Formula	Space group	System	Functional	Remark	Result
reaction Ru(dmpd)2* → Ru(CH3C(CH)CHC(CH2)CH3)(dmpd)* + H* on Ru(0001) precovered with 10.1 H per nm²	-	1.59 nm² cell, dmpd: 2,4-dimethylpentadienyl	harmonic transition-state theory on RPBE//rev-vdW-DF2	the barrier may be too high, as the path starts above the reactants' lowest state; the search may have missed a lower arrangement of the layer; only an estimate, as no saddle converged; may be too fast, as any rise to the separated fragments isn't counted; the reactant is unbound in this method, so this means little	log10 of the forward rate constant in s⁻¹ (200 °C) 2.0; log10 of the forward rate constant in s⁻¹ (300 °C) 3.8; log10 of the forward rate constant in s⁻¹ (400 °C) 5.1
a 2-atom Ru cluster on α-cristobalite SiO2(101) with 4.9 single silanols per nm²	-	lowest flat-lying form	r2SCAN+rVV10	the flat form isn't level	shortest Ru-Ru distance within the cluster 2.13 Å; shortest distance to a surface O atom 2.24 Å; net Bader charge on the cluster 0.09 e; net Hirshfeld spin moment on the cluster 4.0 μB; adhesion energy against the free cluster frozen in this shape (positive if bound) 1.25 eV
the reaction chd* → cyclo[CH2CHCHCHCHCH]* + H* on Si-terminated Mo3Si(110)	-	chd: 1,3-cyclohexadiene	harmonic transition-state theory on optB88-vdW//rev-vdW-DF2	the same calculation in rev-vdW-DF2 missed its lab check on barriers	log10 of the forward rate constant in s⁻¹ (200 °C) 4.9; log10 of the forward rate constant in s⁻¹ (300 °C) 6.4; log10 of the forward rate constant in s⁻¹ (400 °C) 7.3; log10 of the backward rate constant in s⁻¹ (300 °C, per site at unit coverages) 8.1; log10 of the reaction probability per collision from the gas (300 °C) -0.3
CF adsorbed on bare TiN(100)	-	coverage 0.86 per nm², intact	r2SCAN+rVV10	at best metastable, as a reacted form is lower in r2SCAN+rVV10	net Bader charge on the adsorbate -0.34 e; work function change on adsorption 0.56 eV; magnitude of the adsorbate's Hirshfeld spin moment 0.00 μB
amorphous In-Ga oxide (In:Ga = 1:1)	-	Ga atom (bonded to 4 O at 1.81 to 1.87 Å), defect-free, quenched sample 4	HSE06 on r2SCAN geometries	such values missed their lab check; a learned potential made the glass	quadrupole coupling C_Q of ⁷¹Ga -12.6 MHz
amorphous InGaZnO4	-	one He atom	transition-state theory on r2SCAN+rVV10	not checked against measurements; a learned potential made the glass; uncertain by an order of magnitude or more; a real film may be far more permeable; in some cells the energy may include a settling of the glass	log10 of the permeability in mol/(m s Pa) (dilute gas, 25 °C, median over 5 cells) -40.9; log10 of the permeability in mol/(m s Pa) (dilute gas, 200 °C, median over 5 cells) -30.8; log10 of the permeability in mol/(m s Pa) (dilute gas, 400 °C, median over 5 cells) -25.6
gaseous SeBr4	-	name: selenium tetrabromide	binary-encounter-Bethe (BEB) theory on Hartree-Fock orbitals with an ωB97M-V threshold	not checked against measurements	total electron-impact ionization cross section at 10 eV 0.128 Å²; total electron-impact ionization cross section at 12 eV 1.11 Å²; total electron-impact ionization cross section at 15 eV 4.05 Å²; total electron-impact ionization cross section at 20 eV 8.98 Å²; total electron-impact ionization cross section at 30 eV 14.8 Å²; total electron-impact ionization cross section at 50 eV 18.9 Å²
clean NiSi(010) surface (indexed in Pnma with b as the shortest axis)	-	Cl atom (in CH3Cl2Si; bonded to Si, and to Ni of the surface) of reacted SiMeCl3 (split into CH3Cl2Si (on Ni and Si) and Cl (on Si)), surface concentration Γ = 0.89 nm⁻²	r2SCAN on r2SCAN+rVV10 geometries	the thin slab distorts; the surface is metastable, as it has a lower form; other products may be lower	Bader charge of Cl (ground state) -0.72 e; Bader charge of Cl (with the core hole, counting its charge) -0.08 e; adsorbate's gain of Bader electrons with the core hole (which overstates the charge transfer) 0.63
individual Fe atom on a free-standing 1H-MoS2 monolayer in which O occupies one S site of the upper S plane	-	-	r2SCAN+rVV10	not checked against measurements	barrier to pass through the sheet from where it lands (from above) 2.79 eV; barrier to pass through the sheet from where it lands (from below) 2.90 eV
gas-phase dissociative ionization e⁻ + Ru(acac)(CO)2 → Ru(CO)2 + acac⁺ (rearranged) + 2 e⁻	-	acac: acetylacetonato	PBE0-D3(BJ)//ωB97X-D3(BJ)	not checked against measurements	thermochemical threshold energy at 0 K 12.72 eV
F-covered monoclinic HfO2(-111), 18.3 F atoms/nm²	-	ligand transfer F* + GaCl3 → Cl* + GaFCl2, which hands Cl to a top Hf atom (originally bonded to 5 F and 3 O), 1.31 nm² slab cell	RPBE//r2SCAN+rVV10	not checked against measurements; the starting site has a lower form; the surface is metastable, as it has a lower form	adsorption energy before reaction (negative if bound) 0.41 eV
thin melt-quenched SiOCH film on fcc Al(111)	-	layer with 52 atoms nm⁻², mean of 2 structures, cell cross-section 111 Å²	PBEsol + Boltzmann transport	the same calculation in r2SCAN missed its lab check; a learned potential made the layer	diffuseness 1 - p of electron scattering (share of drift momentum lost, 0 if specular) 0.867; added resistivity times thickness per surface of a thick film 7.74 μΩ cm nm
bare β-Si3N4(10-10)	-	etch step Cl2(g) → Cl (on 1 N) + Cl (on 1 Si), with the surface's N-Si parted (Cl2 breaking its Cl-Cl bond), 1.32 nm² cell	r2SCAN+rVV10	-	zero-point correction to the reaction energy (from the separated reactants to the product) 0.05 eV
CuAu-I Ga0.5Al0.5As	-	Au_Ga center, atomically ordered alloy	r2SCAN with HSE06 band edges	-	zero phonon line (hole capture at charge -2) 1.04 eV; relaxation energy (hole capture at charge -2) 0.10 eV; emission width at 300 K (hole capture at charge -2) 0.17 eV
macedonite (lead titanium oxide)	-	Sn_Pb center	HSE06	the host's gap is unsure	transition level above valence band (+2/0) 1.01 eV; transition level below conduction band (+2/0) 2.13 eV
one N atom replacing one O atom in amorphous In-Ga-Zn oxide (In:Ga:Zn atomic ratio 2:1:2)	-	O position, pre-defect bond distances (Å): 1.88 (Zn), 2.07 (Ga), 2.16 (In), 2.34 (In)	r2SCAN	a learned potential made the glass; not checked against measurements, and a related check on crystals missed; the RPA puts such levels lower in energy; one site in one model	transition level below conduction band (+1/-1) 0.56 eV
clean (001) surface of silicon with 2×1 periodicity	-	reaction AsH3(g) → AsH2* + H* (dissociative adsorption; AsH2 goes to the Si atom and H to the Ge atom) at neighbouring atoms of two dimers in one row (bare Si and bare Ge), in-plane supercell area 2.36 nm²	rev-vdW-DF2//r2SCAN+rVV10	r2SCAN+rVV10 missed its lab check on barriers; a state with two lone dangling bonds may have a lower, spin-polarized form	activation barrier (from the adsorbed state) 0.39 eV; transition-state energy (relative to the separated reactants) -0.43 eV; reverse barrier 1.04 eV
gaseous GeO(OH)	-	name: hydroxooxogermanium	CCSD(T)//ωB97X-D3(BJ)	not checked against measurements	vertical ionization energy 10.57 eV; adiabatic ionization energy 9.22 eV; vertical electron affinity 2.86 eV; adiabatic electron affinity 3.05 eV; anion vertical detachment energy 3.25 eV
Si-site C complexed with H in the vicinity of the interface between SiO2 and basal-plane 4H-SiC	-	0.8 Å from the SiO2/4H-SiC(0001) Si-face interface (interface 1), on the 4H-SiC side	HISS	one site in one model; not checked against measurements	binding energy (positive if bound) relative to a free H atom (charge -1 before and after) 3.86 eV; binding energy (positive if bound) relative to a free H atom (Fermi level at the CBM of 4H-SiC) 3.67 eV
w-GaN(0001) parallel-plate capacitor (CoAl(110) plates, shorted, V = 0)	-	single-domain ferroelectric 8 cation planes thick, misfit taken up by straining CsCl-type CoAl, abrupt interfaces, P directed from plane 1 toward the opposite interface	r2SCAN+rVV10	not checked against measurements	density of states at the Fermi level in cation plane 1 0.029 per eV per cation; density of states at the Fermi level in cation plane 2 0.0027 per eV per cation; density of states at the Fermi level in cation plane 3 0.00040 per eV per cation; density of states at the Fermi level in cation plane 4 9e-05 per eV per cation; density of states at the Fermi level in cation plane 5 0.00022 per eV per cation; density of states at the Fermi level in cation plane 6 0.0016 per eV per cation
Al3Zr (zirconium trialuminide)	I4/mmm, no. 139	randomly distributed Al vacancies, D0₂₃-type, 2.9 in every 100 lattice sites, corresponding to 4% of the aluminum sites	r2SCAN on PBEsol geometries	-	density of states at the Fermi level 0.29 states/(eV atom)
threefold-coordinated Si with two O and one Si neighbours and an unpaired dangling bond, near the SiO2/Si(001) interface (model 2)	-	0.9 Å into the amorphous SiO2 from interface 1, total charge 0, reaction: Si-H + HF → Si-F + H2	HISS	one path at one site in one model; not checked against measurements	energy of the transition state relative to the neutral passivated site alone and HF in the gas 1.47 eV; energy of the final state relative to the neutral passivated site alone and HF in the gas -1.31 eV; reaction energy from separated reactants to separated products -1.32 eV
Ca3Hg2	P4/mbm, no. 127	r²SCAN geometry	LAK + Boltzmann transport with a constant mean free path	not checked against measurements	transverse orbital magnetoresistance Δρ/ρ (averaged over three axes, with field times mean free path at 100 T nm) 4.7 %; transverse orbital magnetoresistance Δρ/ρ (averaged over three axes, with field times mean free path at 1000 T nm) 64 %; longitudinal orbital magnetoresistance Δρ/ρ (averaged over three axes, with field times mean free path at 100 T nm) 2.0 %; longitudinal orbital magnetoresistance Δρ/ρ (averaged over three axes, with field times mean free path at 1000 T nm) 24 %
amorphous InGaZnO_x (In/Ga/Zn molar ratio 3/1/2)	-	In atom (with a share of the trapped electrons; neighbours O at 2.00, 2.25 and 2.39 Å; nearest metal In at 2.85 Å; 1.54 Å from the defect) at an O vacancy (charge 0; the missing O was bonded to 2 In, 1 Ga and 1 Zn; nearest metals In at 1.5 Å, In at 1.7 Å, Ga at 2.3 Å, Zn at 2.9 Å and Ga at 3.4 Å)	r2SCAN	a learned potential made the glass; includes a lasting rearrangement of the glass	gain of s electrons in the atom's sphere (relative to the same atom without the defect) 0.19
gaseous SnEt4⁺	-	doublet, cation of: tetraethyltin	ωB97X-D3(BJ)	-	shortest Sn-C distance (center to ligand) 2.119 Å; longest Sn-C distance (center to ligand) 2.483 Å; smallest C-Sn-C angle 96 degrees; largest C-Sn-C angle 119 degrees
amorphous Ta2O5 with 4.7 OH per 100 Å² of surface	-	bis(ethylcyclopentadienyl)ruthenium adsorbed on a full inhibitor layer of butanethiol (bound by BuSH + OH* → C4H9S* + H2O; 3.1 per nm²), less one molecule per cell,, 1.27 nm² supercell, gas pressure 10 Pa	transition-state theory on optB88-vdW//r2SCAN+rVV10	not checked against measurements; one patch of a glass that a learned potential made; the slab has a lower form; with estimated vibrations	log10 of the equilibrium fractional coverage by the intact molecule, ignoring reactions (250 °C) 0.0
gas-phase dissociative ionization e⁻ + Cu(PMe3) → Cu + PMe3⁺ + 2 e⁻	-	-	ωB97M-V//ωB97X-D3(BJ)	not checked against measurements	thermochemical threshold energy at 0 K 8.57 eV
Pca2_1 Hf0.5Zr0.5O2 (111) slab in vacuum (2 cation layers)	-	1 × (F⁻ adsorbate on the positive side, substitutional F at an O site on the negative side) per 45 Å² cell, Hf and Zr occupying alternate planes, polar along c	HSE06 on r2SCAN+rVV10 geometries	not checked against measurements; the k-mesh can miss a band edge	ionisation energy (polarization's positive face) 8.31 eV; ionisation energy (polarization's negative face) 7.73 eV; electron affinity (polarization's positive face) 2.96 eV; electron affinity (polarization's negative face) 2.38 eV; calculated band gap (counting any surface states) 5.35 eV
reaction NbOCl3(g) + e⁻ → NbOCl2(g) + Cl⁻(g)	-	-	PBE0-D3(BJ)//ωB97X-D3(BJ)	not checked against measurements	thermochemical threshold energy at 0 K 0.95 eV
SrTiO3 (perovskite, 4 f.u. cell, 1 Ba in place of Sr)	-	(001) film clamped to the lattice of SrMoO3, space group Pmm2, pseudocubic axes a ≤ b, single domain at 0 K and fixed strain	PBEsol	the same calculation in r2SCAN+rVV10 missed its lab check; for one orientation of the dopants; the cell is polar, so this may be a frozen ferroelectric's response; its symmetry isn't settled; omits the quantum motion that keeps real SrTiO3 non-polar	permittivity between fields of ±1 MV/cm (normal to the film) 173; polarization induced by 1 MV/cm (normal to the film) 15.25 μC/cm²; energy density stored at 1 MV/cm (normal to the film) 6.04 J/cm³
gas-phase reaction GeCl2(NMe2)2 → GeCl(NMe2)2 + Cl	-	-	a collision-limit estimate on ωB97M-V//PBE0-D3(BJ)	not checked against measurements	log10 of an upper bound on the high-pressure rate constant in s⁻¹ (200 °C) -26.1; log10 of an upper bound on the high-pressure rate constant in s⁻¹ (300 °C) -18.5; log10 of an upper bound on the high-pressure rate constant in s⁻¹ (400 °C) -13.1
Si (silicon)	Fd-3m, no. 227	Si recoil, single 17.2 eV recoil along [1 0.31 -0.38] in a 144-atom cell at 0 K, 4-fold Si coordination, launched 56° from the vector to a bonded neighbour, initial line of flight passing 0.2 Å from the Si atom 4.5 Å ahead	r2SCAN molecular dynamics	-	kinetic energy of the struck atom (at 4.17 fs) 16.07 eV; kinetic energy of the struck atom (at 5.24 fs) 15.53 eV; kinetic energy of the struck atom (at 7.44 fs) 14.37 eV; kinetic energy of the struck atom (at 10.91 fs) 12.81 eV; kinetic energy of the struck atom (at 17.07 fs) 11.28 eV; kinetic energy of the struck atom (at 25.06 fs) 8.72 eV